Calculated properties

Task: estimate the DFT (r2SCAN) result for a (010)-oriented surface of Mn-Pd-Pt compound MnPd<sub>3</sub>Pt<sub>2</sub> (Cmmm) (outermost layer PdPt, subsurface MnPd).
Answer: mean in-plane tensile surface stress 2.5 N/m